## amorphous H12Si108 (a-Si:H, 10 at.% H), one Xe atom, lowest-energy site in one cell, centered 2.82 Å from the nearest atom of the pristine glass, shortest contact Xe–Si 3.05 Å
r2SCAN on r2SCAN+rVV10 geometries results
remark: not checked against measurements; a learned potential made the glass
ΔE_sol (free gas → dissolved state, negative if exothermic): 1.86 eV

## additional gallium atom in the amorphous MoN matrix, relaxation started from the biggest holes in the network, averaged over sites
RPBE on r2SCAN geometries results
remark: not checked against measurements; a learned potential made the glass
solution energy referenced to bulk Ga: 0.70 eV

## IrSi (space group Pnma), Mg_Si defect, rich limits from the elemental reference phases or the onset of spontaneous vacancy formation, neglecting secondary compound phases
optB86b-vdW on r2SCAN geometries results
remark: not checked against measurements
Mg impurity formation energy in the Ir-rich limit, referenced to bulk Mg: 0.15 eV
Mg impurity formation energy in the Si-rich limit, referenced to bulk Mg: 1.44 eV

## MoP (space group P-6m2), F trapped at a vacancy of Mo, F next to 2 Mo and 4 P, including the vacancy's formation, F taken from F2 gas, removed Mo referred to the pure element
RPBE on rescaled r2SCAN geometries results
remark: not checked against measurements
E_sol (no ZPE): 1.38 eV
solution energy including r2SCAN zero-point energy: 1.41 eV

## V2N (space group P-31m), Pd_i defect
PBEsol on r2SCAN geometries results
remark: not checked against measurements
solution energy of Pd relative to bulk Pd: 5.19 eV

## an extra K atom in amorphous W4N, relaxed from the largest voids, mean over sites
r²SCAN results
remark: not checked against measurements; a learned potential made the glass
solution energy referenced to bulk K: 4.26 eV

## TaN (space group P-62m), Ir_Ta defect, most stable of the symmetry-inequivalent sites, chemical-potential limits from the pure elements or the onset of spontaneous vacancies, other compounds neglected
RPBE on r2SCAN geometries results
remark: not checked against measurements; may not be converged with the cell's size
Ir impurity formation energy in the Ta-rich limit, referenced to bulk Ir: 3.67 eV
Ir impurity formation energy in the N-rich limit, referenced to bulk Ir: 1.70 eV

## additional iridium atom in the amorphous ZrO2 matrix, defect charge +2, EF at mid-gap, mean over cells (lowest-energy site in each)
r²SCAN results
remark: not checked against measurements; a learned potential made the glass
solution energy referenced to bulk Ir: 2.63 eV
solution energy referenced to the isolated Ir atom: -4.47 eV

## NbSi2 (space group P6222), Ta_i defect
RPBE on r2SCAN geometries results
remark: not checked against measurements; it pushes an atom of Nb off its site
solution energy of Ta relative to bulk Ta: 4.59 eV

## AlRu (space group Pm-3m), Ir_Al defect
r²SCAN results
remark: not checked against measurements
defect formation energy of dissolved Ir, chemical potentials fixed by bulk Ir and bulk Al: 2.06 eV

## NTi₂ (space group P4₂/mnm), K-for-Ti substitution
optB86b-vdW on r2SCAN geometries results
remark: not checked against measurements
defect formation energy of dissolved K, chemical potentials fixed by bulk K and bulk Ti: 6.55 eV

## Ta2N (space group P-31m), Os_N defect, energetically preferred site among the inequivalent ones
r²SCAN results
remark: not checked against measurements
solution energy of Os relative to bulk Os and N2: 8.12 eV

## a-CaMgSi2O6, one N2 molecule, lowest-energy site in one cell, centered 2.45 Å from the nearest atom of the pristine glass, shortest contact N–O 2.63 Å
r2SCAN+rVV10 results
remark: not checked against measurements; a learned potential made the glass
ΔE_sol (free gas → dissolved state, negative if exothermic): 0.13 eV
change in zero-point energy on dissolution: 0.05 eV

## additional potassium atom in the amorphous Ru80P20 matrix, relaxation started from the biggest holes in the network, averaged over sites
PBEsol on r2SCAN geometries results
remark: not checked against measurements; a learned potential made the glass
solution energy referenced to bulk K: 3.79 eV

## TaTiN2 (space group I41/amd), Cr_Ti defect, chemically ordered alloy
RPBE on r2SCAN geometries results
remark: not checked against measurements
defect formation energy of dissolved Cr, chemical potentials fixed by bulk Cr and bulk Ti: 2.64 eV

## a-ZnSnO3, one H2 molecule, lowest-energy site in one cell, centered 2.42 Å from the nearest atom of the pristine glass, shortest contact H–O 2.18 Å
rev-vdW-DF2 on r2SCAN+rVV10 geometries results
remark: not checked against measurements; a learned potential made the glass; for the intact gas, which may also react with the glass
ΔE_sol (free gas → dissolved state, negative if exothermic): 0.15 eV

## ZrSi2 (space group Cmcm), Be_Zr defect
optB86b-vdW on r2SCAN geometries results
remark: not checked against measurements
defect formation energy of dissolved Be, chemical potentials fixed by bulk Be and bulk Zr: 4.16 eV

## a-Na2Si2O5, one triplet O2 molecule, lowest-energy site in one cell, centered 2.87 Å from the nearest atom of the pristine glass, shortest contact O–Na 2.55 Å
PBE0-D3(BJ) on r2SCAN+rVV10 geometries results
remark: not checked against measurements; a learned potential made the glass; bonds of the glass change; the search can miss sites where the gas takes an electron or reacts
ΔE_sol (free gas → dissolved state, negative if exothermic): -0.17 eV

## AlRh (space group Pm-3m), Ca_Al defect, rich limits from the elemental reference phases or the onset of spontaneous vacancy formation, neglecting secondary compound phases
PBEsol on r2SCAN geometries results
remark: not checked against measurements
Ca impurity formation energy in the Rh-rich limit, referenced to bulk Ca: -0.17 eV
Ca impurity formation energy in the Al-rich limit, referenced to bulk Ca: 1.77 eV

## Al2Pt (space group Fm-3m), Ni_Al defect, rich limits from the elemental reference phases or the onset of spontaneous vacancy formation, neglecting secondary compound phases
r²SCAN results
remark: not checked against measurements
Ni impurity formation energy in the Pt-rich limit, referenced to bulk Ni: 0.07 eV
Ni impurity formation energy in the Al-rich limit, referenced to bulk Ni: 1.52 eV

## ZrN (space group Fm-3m), interstitial Cr
optB86b-vdW on r2SCAN geometries results
remark: not checked against measurements
solution energy of Cr relative to bulk Cr: 7.35 eV

## IrO2 (space group P42/mnm), Bi on Ir's site, rich limits set by the pure elements or spontaneous vacancies, ignoring other compounds
optB86b-vdW on r2SCAN geometries results
remark: not checked against measurements
Bi impurity formation energy in the Ir-rich limit, referenced to bulk Bi: 0.78 eV
Bi impurity formation energy in the O-rich limit, referenced to bulk Bi: -2.06 eV

## Mo3Si (space group Pm-3n), In_i defect
RPBE on r2SCAN geometries results
remark: not checked against measurements; it pushes an atom of Si off its site
solution energy of In relative to bulk In: 7.57 eV

## AlTi2C (space group P63/mmc), Ar_i defect, favoured position for Ar, neighbours 2 Ti and 3 Al, strong Al relaxation off the ideal lattice, isolated Ar atom as reference
RPBE on rescaled r2SCAN geometries results
remark: not checked against measurements
E_sol (no ZPE): 6.10 eV
solution energy including r2SCAN zero-point energy: 6.15 eV